Simulation summary

formula; system; theory; remark; energy required to break the bond at T = 0 K [eV]
gas-phase dissociation GaCp → Ga + Cp; -; B2GP-PLYP-D3(BJ)//ωB97X-D3(BJ); not checked against measurements; 3.74
loss of CN from CF3CN to give CF3 in the gas phase; parent molecule: trifluoroacetonitrile; CCSD(T)//ωB97X-D3(BJ); not checked against measurements; 4.81
the gas-phase dissociation Rh(thd)(CO) → Rh(thd) + CO; thd: 2,2,6,6-tetramethyl-3,5-heptanedionato; B2GP-PLYP-D3(BJ)//ωB97X-D3(BJ); "not checked against measurements; a ground state's spin is unsure"; 2.55
the gas-phase dissociation SbPhCl2 → SbPhCl + Cl; -; PBE0-D3(BJ)//ωB97X-D3(BJ); not checked against measurements; 3.36
gas-phase dissociation Mo(NtBu)2H2 → Mo(NtBu)H2 + NtBu; -; PBE0-D3(BJ)//ωB97X-D3(BJ); "not checked against measurements; the double hybrid and the other functionals disagree"; 4.91
loss of CO from CoH(CO) to give CoH in the gas phase; -; ωB97M-V//ωB97X-D3(BJ); "not checked against measurements; unsure, as CCSD(T) disagrees"; 1.23
gas-phase dissociation Si(OH)(OMe)3 → Si(OH)(OMe)2 + OCH3; -; PBE0-D3(BJ)//ωB97X-D3(BJ); not checked against measurements; 5.01
loss of NH3 from SiF3(NH3) to give SiF3 in the gas phase; -; B2GP-PLYP-D3(BJ)//ωB97X-D3(BJ); not checked against measurements; 0.40
gas-phase dissociation BMe3(NH3) → BMe3 + NH3; -; B2GP-PLYP-D3(BJ)//ωB97X-D3(BJ); not checked against measurements; 0.50
gas-phase dissociation MoO(Me-amd) → MoO + Me-amd; Me-amd: N,N'-dimethylacetamidinato; r²SCAN-D4//ωB97X-D3(BJ); not checked against measurements; 4.39
gas-phase dissociation CH2OMe → CH3OCH + H; parent molecule: methoxymethyl radical; ωB97M-V//ωB97X-D3(BJ); not checked against measurements; 3.38
gas-phase dissociation n-C3F7OCF=CF2 → CF2CFOCF2CF2 + CF3; parent molecule: perfluoro(propyl vinyl ether); B2GP-PLYP-D3(BJ)//ωB97X-D3(BJ); not checked against measurements; 3.79
loss of OH from Pt(OH)2 to give Pt(OH) in the gas phase; -; ωB97M-V//ωB97X-D3(BJ); "not checked against measurements; a ground state's spin is unsure"; 3.49
gas-phase dissociation nBuSH → CH3CH2CH2CH2S + H; parent molecule: 1-butanethiol; ωB97M-V//ωB97X-D3(BJ); not checked against measurements; 3.67
the gas-phase dissociation TeS → Te + S; -; ωB97M-V//ωB97X-D3(BJ); not checked against measurements; 3.17
gas-phase dissociation 1-C4F8 → CF3CFCFCF2 + F; parent molecule: octafluoro-1-butene; r²SCAN-D4//ωB97X-D3(BJ); not checked against measurements; 4.29